Simulation summary

We ran SCAN on Mg3La3Pt2Pd (P-62m) (remark: doubtful: it includes the strain energy of another functional's geometry) and found that its formation energy per atom is -0.98 eV atom⁻¹.
When Pt2CoAl3 (P4/mmm) is calculated with HSE06 hybrid DFT (remark: doubtful: it includes the strain energy of another functional's geometry), the formation energy per atom is -0.88 eV atom⁻¹.
We ran rev-vdW-DF2 on Hf2 S8 Sn1 Zr1 (#10) and found that its formation energy per atom is -1.37 eV atom⁻¹.
When AlYAu2 (Fm-3m) is calculated with r2SCAN meta-GGA, the formation energy per atom is -0.77 eV atom⁻¹.
We ran PET-OMat-S (machine-learned potential) on Lu3Ru2Zn4 (C2/m) and found that its formation energy per atom is -0.35 eV atom⁻¹.
When F6 In1 Ni1 Tl1 (#149) is calculated with HSE06 hybrid DFT (remark: doubtful: it includes the strain energy of another functional's geometry), the formation energy per atom is -2.43 eV atom⁻¹.
When matlockite-type PbFBr is calculated with LAK (remark: doubtful: it includes the strain energy of another functional's geometry), the formation energy per atom is -2.12 eV atom⁻¹.
We ran RPA@r²SCAN on Ge1 Ni4 Si3 (#99) (remark: doubtful: it includes the strain energy of another functional's geometry) and found that its formation energy per atom is -0.29 eV atom⁻¹.
We ran PET-MAD-S 1.6 (machine-learned potential) on As1 C2 Se1 Y4 (#10) and found that its formation energy per atom is -1.18 eV atom⁻¹.
When Bi1 Ca2 In1 S5 (#36) is calculated with r2SCAN meta-GGA, the formation energy per atom is -1.35 eV atom⁻¹.
We ran r²SCAN+D3(BJ) on Hf2 S5 Ta1 Te1 (#156) and found that its formation energy per atom is -1.47 eV atom⁻¹.
When Nb4Ru4CN3 (P-1) is calculated with rev-vdW-DF2 (remark: doubtful: it includes the strain energy of another functional's geometry), the formation energy per atom is -0.64 eV atom⁻¹.